Simulation summary

When PbSe2 (lead diselenide) (I4/mcm) is calculated with N12-SX, the calculated band gap Eg is 0.3 eV.